Calculated properties

[r²SCAN] Cd3Mg2S4Te [I-4m2], Au_Cd (next to 4 S), substitution level 1/15: length of lattice vector a = 4.211 Å, lattice constant c = 29.14 Å, mean distance between the dopant and its 4 nearest neighbours = 2.524 Å, relative variation of the volume per atom = -0.446 %
[PBEsol] NiPt3Fe8 [Pmmm], neutral V_Fe (site 4 of 5), 48-site supercell: DOS within ~0.4 eV of EF = 1.093 states/eV per atom, degree of spin polarisation around EF = -29.59 %, net spin magnetisation per cell = 88.81 μ_B, largest local magnetic moment (spin contribution) = 2.764 μ_B
[HSE06+D3] H2P2ZrO6 [P-3], sheet, 2 layers: CBM effective mass = 0.81 m_e
[optPBE-vdW] Mn2Ga2Sn [P-3m1], (0001) surface, 9.9 Å film (remark: doubtful): electron work function = 4.52 eV
[r²SCAN] TaSi2C3(110) slab [Cmc21], 9.8 Å thick film: DOS within ~0.2 eV of EF = 0.347 states/eV per atom
[PBEsol] Ca3Sr7(001) slab [P-1], 10.2 Å thick film: DOS within ~0.2 eV of EF = 1.340 states/eV per atom
[PET-OMat-S (machine-learned potential)] Sc5Fe2Cu [Fmmm], Li substituting for Cu, 1 in 4: substitution energy = 1.01 eV
[PET-OMat-S (machine-learned potential)] TiTaW2 [Imm2], (010) surface, 6.8 Å film: surface formation energy = 2.54 J m-2